Calculated properties

Q: What does r2SCAN-L give for Co₂PdCuO (P4/mmm, #123)?
A: The density of states within about 0.4 eV of the Fermi energy is 0.885 states/eV per atom, the spin polarization near the Fermi level is -70.48 % and the maximum local spin moment is 1.327 μ_B.

Task: estimate the HISS result for SrCa₂Zn₂ (P4/mbm, #127).
Answer: density of states within about 0.4 eV of the Fermi energy 0.591 states/eV per atom

Q: What does rev-vdW-DF2 give for Ni₃GeSi₂ (P2₁/m, #11)?
A: The density of states within about 0.4 eV of the Fermi energy is 0.325 states/eV per atom.

Task: estimate the r2SCAN+rVV10 result for titanium-site manganese in Ti₂Mo₃Si₃ (C2/c, #15) (1-in-8 replacement).
Answer: density of states within about 0.4 eV of the Fermi energy 0.580 states/eV per atom, spin polarization near the Fermi level 1.08 %, total spin magnetic moment of the cell 2.468 μ_B and maximum local spin moment 3.281 μ_B

Q: What does N12 give for Ca₃Cu₇Mg₂ (R-3m, #166)?
A: The density of states within about 0.4 eV of the Fermi energy is 0.500 states/eV per atom.

Q: What does HSE06 give for a neutral strontium vacancy (site 1 of 2) in Sr₃TaGa₂O₉ (P-3m1, #164) (30-atom simulation cell)?
A: The density of states within about 0.4 eV of the Fermi energy is 0.415 states/eV per atom.

Q: What does PBEsol give for UCo₂Ge₂ (Cmmm, #65)?
A: The density of states within about 0.4 eV of the Fermi energy is 1.637 states/eV per atom, the spin polarization near the Fermi level is 8.03 % and the maximum local spin moment is 1.508 μ_B.

Task: estimate the PBEsol result for a neutral magnesium antisite on the strontium site (site 3 of 5) in Sr₁₄CaMg (P4/mmm, #123) (32-atom simulation cell).
Answer: density of states within about 0.4 eV of the Fermi energy 1.288 states/eV per atom

Task: estimate the AM05 result for silicon-site germanium in V₅RuSi₂ (P-4m2, #115) (1-in-8 replacement).
Answer: density of states within about 0.4 eV of the Fermi energy 0.609 states/eV per atom

Q: What does r2SCAN give for vanadium-site bismuth in V₃Ni (Pm-3n, #223) (1-in-24 replacement)?
A: The density of states within about 0.4 eV of the Fermi energy is 1.180 states/eV per atom.

Task: estimate the r2SCAN result for gold-site cobalt in Nb₃Au₂ (I4/mmm, #139) (Co doping level: 25%).
Answer: density of states within about 0.4 eV of the Fermi energy 0.834 states/eV per atom

Q: What does r2SCAN give for a neutral Au vacancy (site 3 of 6) in SrAu10Zn2 (P-1) (26-atom cell)?
A: The density of states within about 0.4 eV of the Fermi energy is 0.282 states/eV per atom.

Q: What does rev-vdW-DF2 give for a neutral titanium vacancy (site 2 of 2) in HfTi₄C₅ (C2/m, #12) (30-atom simulation cell)?
A: The density of states within about 0.4 eV of the Fermi energy is 0.277 states/eV per atom.

Q: What does optB86b-vdW give for χ-WCo₃?
A: The density of states within about 0.4 eV of the Fermi energy is 0.836 states/eV per atom, the spin polarization near the Fermi level is -4.42 % and the maximum local spin moment is 0.294 μ_B.

Q: What does HSE06 give for Mg₃Pd₁₂Ga (P4/mmm, #123)?
A: The density of states within about 0.4 eV of the Fermi energy is 0.623 states/eV per atom.

Task: estimate the r2SCAN+D3(BJ)-ATM result for carbon-site phosphorus (site 3 of 3) in Ti₃V₃C₅N (P4/mmm, #123) (1-in-20 replacement) (remark: doubtful: the cells may be in different spin or electronic states, so their differences needn't come from the stated change).
Answer: density of states within about 0.4 eV of the Fermi energy 0.426 states/eV per atom, spin polarization near the Fermi level 14.47 %, total spin magnetic moment of the cell 2.892 μ_B and maximum local spin moment 1.241 μ_B